| Compound | Symmetry | System | Theory | Remark | Isotropic part of the ¹¹⁵In hyperfine interaction [MHz] | ¹¹⁵In anisotropic HF coupling A_aniso (A∥ = A_iso + 2A_aniso) [MHz] |
|---|---|---|---|---|---|---|
| bixbyite diindium trioxide | Ia-3 | Cr replacing In, charge +1, spin 1, on the In site with 6 O at a mean 2.19 Å, about C2 symmetry, nucleus: In with 6 O at 2.12 to 2.32 Å, 3.37 Å from the atom with the most spin, mean of 2 alike | r2SCAN on HSE06 geometries | the isotropic part lacks core polarization | 39.8 | 1.10 |
| InGaZnO4 (indium gallium zinc oxide) | P2/m | N replacing O paired with an O monovacancy, Ga and Zn ordered in rows, charge 0, spin 1/2, on the O site with 2 Ga and 2 Zn at a mean 1.99 Å and the O site with 2 Ga and 2 Zn at a mean 2.03 Å, about C1 symmetry, nucleus: In with 6 O at 2.15 to 2.23 Å, 3.64 Å from the atom with the most spin | DD-PBE0 on HSE06 geometries | this charge is never the stable one; the isotropic part lacks core polarization | 77.7 | 2.13 |